First-principles data

[DFT-LDA] Ga2TeSe (Cm), two-dimensional structure, number of layers: 3 (remark: doubtful): VBM depth below vacuum = 4.47 eV
[MACE-MPA-0+D3(BJ) (machine-learned potential)] BiSb3Se2Te4 (Pm) (remark: without LO-TO splitting): maximum zone-center phonon frequency (no LO-TO splitting) = 179 1/cm
[r2SCAN meta-GGA] Ti4HfN5 (R-3m), neutral point defect V_Hf, cell size N_atoms = 40: mean radial displacement of the defect's first coordination shell (positive outward) = 0.062 angstrom, maximum displacement of a host atom from its unrelaxed position = 0.088 angstrom
[PET-OMat-S (machine-learned potential)] NbTaK2O6 (Fm-3m), point defect Na_K, on 1 of 8 sublattice sites (remark: doubtful: the cell's symmetry or starting geometry may have kept it from a lower structure): substitution energy = 0.12 eV
[DFT-LDA] α-cristobalite SiO2 (P41212), neutral O vacancy, 24-atom cell, O-rich (remark: doubtful: it includes the strain energy of another functional's geometry): defect formation enthalpy ΔHf = 5.53 eV
[DFT (PBEsol)] K2BiSbTe4 (C2/m), (010) surface, 6.7 Å film: average distance from each atom to its closest neighbor = 3.138 angstrom, slab thickness between the outermost nuclei = 5.133 angstrom, minimum nearest-neighbour distance = 2.925 angstrom
[SevenNet-l3i5 (machine-learned potential)] PbCdLa3Ca3 (R-3m): C44 = 11.31 GPa, highest Γ-point phonon frequency of the simulation cell = 178.0 1/cm, Poisson's ratio (Hill) = 0.303, polycrystalline longitudinal sound velocity = 2.911 km/s, S-wave velocity of the polycrystalline material = 1.548 km/s, Debye temperature (elastic) = 160.1 K
[PBE+D3(BJ)] In2SeS (R3m): average volume per atom = 27.5 A^3/atom